| Crystal | Symmetry | Functional | Remark | Result |
|---|---|---|---|---|
| Br1 Cs2 F4 O1 Ta1 | I4mm | OFR2 | - | directionally averaged hole effective mass (harmonic mean) 1.678 m_0 |
| Ba1 N2 Sr1 Zn1 | I4mm | MS1 | - | directionally averaged hole effective mass (harmonic mean) 0.762 m_0 |
| beta-Sn3N4 | - | HLE17 | doubtful | directionally averaged hole effective mass (harmonic mean) 3.412 m_0 |
| As1 Ca4 O1 Sb1 | I4mm | v2-sregTM | - | directionally averaged hole effective mass (harmonic mean) 0.337 m_0 |
| Pb1 S4 Sc2 | R-3m | HLE17 | - | directionally averaged hole effective mass (harmonic mean) 1.135 m_0 |
| Al1 Cr1 F6 | R-3 | HSE12s | - | directionally averaged hole effective mass (harmonic mean) 3.502 m_0; GH 53.06 GPa; Hill Young's modulus EH 105.7 GPa; stiffness matrix element C11 96.34 GPa; stiffness matrix element C12 -36.92 GPa; stiffness matrix element C13 26.01 GPa |
| Al1 As1 Cd1 O1 | Pca21 | r2SCAN | - | directionally averaged hole effective mass (harmonic mean) 0.582 m_0; max. Γ phonon freq. (computed cell) 681.5 cm-1 |
| As1 Br2 I1 Sr3 | P4/mmm | LAK | - | directionally averaged hole effective mass (harmonic mean) 0.462 m_0 |
| Al3 Bi1 P2 | P-4m2 | r2SCAN+D4 | - | directionally averaged hole effective mass (harmonic mean) 0.303 m_0 |
| Br2 Cl2 F4 K1 Rb3 | Amm2 | r2SCAN+D3(BJ)-ATM | - | directionally averaged hole effective mass (harmonic mean) 2.689 m_0 |
| Hf3 O8 Zr1 | P-43m | r2SCAN | doubtful | directionally averaged hole effective mass (harmonic mean) 2.194 m_0 |
| Al2 C1 O1 | R-3m | TASK | - | directionally averaged hole effective mass (harmonic mean) 0.604 m_0 |
| Cd1 Mg2 O4 Zn1 | I-4 | r2SCAN | - | directionally averaged hole effective mass (harmonic mean) 1.144 m_0; max. Γ phonon freq. (computed cell) 554.9 cm-1; alloy formation enthalpy from the I-42d parent compounds MgCdO2 and MgZnO2 11.56 meV atom⁻¹ |
| I3 Sn1 Tl1 | R-3 | MVS | - | directionally averaged hole effective mass (harmonic mean) 0.467 m_0 |
| C2 N2 Ni1 S1 Se1 | Cm | rVV10 | - | directionally averaged hole effective mass (harmonic mean) 0.735 m_0; GH 12.57 GPa; Hill Young's modulus EH 32.78 GPa; max. Γ phonon freq. (computed cell) 2105 cm-1; largest on-site spin moment 1.304 μB; alloy formation enthalpy from the C2/m parent compounds NiC2N2S2 and NiC2N2Se2 1.789 meV atom⁻¹ |
| SnZr3SSe7 | P3m1 | TM | - | directionally averaged hole effective mass (harmonic mean) 0.299 m_0 |
| Au1 Cl2 K1 | R-3m | mTASK | doubtful | directionally averaged hole effective mass (harmonic mean) 3.562 m_0 |
| Ba1 N2 Ti1 | I-42d | r2SCAN+SOC | - | directionally averaged hole effective mass (harmonic mean) 0.675 m_0 |
| S4 Se1 Sn1 Te1 W2 | Cm | r2SCAN+rVV10 | - | directionally averaged hole effective mass (harmonic mean) 0.504 m_0; alloy formation enthalpy from the Cm parent compounds W2SnS5Te and W2SnSe5Te 15.05 meV atom⁻¹ |
| Po1 Se4 Te1 | C2 | r2SCAN | - | directionally averaged hole effective mass (harmonic mean) 0.264 m_0 |
| Ca1 O4 Sr3 | Cmmm | TASK | - | directionally averaged hole effective mass (harmonic mean) 0.994 m_0 |
| Cd1 Cu2 S2 Se2 Zr1 | Fmm2 | r2SCAN | doubtful | directionally averaged hole effective mass (harmonic mean) 1.114 m_0 |
| As1 Cs1 Ga1 H1 | P3m1 | TASK | doubtful | directionally averaged hole effective mass (harmonic mean) 0.274 m_0 |
| As4 Cd1 Mg1 Sn2 | I-4 | r2SCAN | - | directionally averaged hole effective mass (harmonic mean) 0.123 m_0 |
| K2Ca2I5Br | P1 | r2SCAN | doubtful | directionally averaged hole effective mass (harmonic mean) 1.497 m_0 |
| C1 F2 La2 | P-3m1 | PBEsol | - | directionally averaged hole effective mass (harmonic mean) 3.220 m_0 |
| K2CaCdBiSb | I212121 | PBEsol | doubtful | directionally averaged hole effective mass (harmonic mean) 0.207 m_0 |
| CaTlO6I | P312 | LDA | doubtful | directionally averaged hole effective mass (harmonic mean) 5.150 m_0 |
| BeZnSi2Sb2P2 | C2 | HSE06 | - | directionally averaged hole effective mass (harmonic mean) 0.209 m_0; alloy formation enthalpy from the I-4 parent compounds BeZnSi2P4 and BeZnSi2Sb4 82.28 meV atom⁻¹ |
| At2 Ba1 H2 O2 Zn1 | Cm | r2SCAN | - | directionally averaged hole effective mass (harmonic mean) 1.099 m_0 |
| Au1 K3 S1 Se1 | R3c | LDA | doubtful | directionally averaged hole effective mass (harmonic mean) 2.788 m_0 |
| Ge1 Mg2 O6 Sn1 | C2/m | r2SCAN-L | doubtful | directionally averaged hole effective mass (harmonic mean) 1.964 m_0 |